Q: What does r²SCAN give for YMg2Au3 (space group P-3m1)?
A: The volume is 19.7 Å3/atom.

Q: What does r2SCAN+U give for Li2Fe(CO3)2 (space group P21/c)?
A: The volume is 12.9 Å3/atom.

Task: estimate the r2SCAN+rVV10 result for Sr5As2OS (space group P4/mmm).
Answer: volume 27.9 Å3/atom

Task: estimate the r²SCAN result for Y6Mg9Co2 (space group Pnnm).
Answer: volume 24.7 Å3/atom

Q: What does r²SCAN give for Sc2ZrPdCu2Al3 (space group Amm2)?
A: The volume is 17.0 Å3/atom.

Q: What does r2SCAN+rVV10 give for NiV2Te6 (space group C2/m)?
A: The volume is 25.1 Å3/atom.

Task: estimate the r2SCAN+U result for Hg2MoF5 (space group C2/m).
Answer: volume 18.5 Å3/atom

Q: What does r²SCAN give for Fe2NiRh (space group Pmmm)?
A: The volume is 12.4 Å3/atom.

Q: What does r²SCAN give for Sr2Pd4InSn3 (space group P-4m2)?
A: The volume is 23.3 Å3/atom.

Task: estimate the r²SCAN result for YZr2Cu4Si4 (space group Immm).
Answer: volume 15.4 Å3/atom

Q: What does r²SCAN give for SrRuGa2 (space group R-3m)?
A: The volume is 21.9 Å3/atom.

Q: What does r²SCAN give for Hf3Zr3MnBi2 (space group P-62m)?
A: The volume is 22.2 Å3/atom.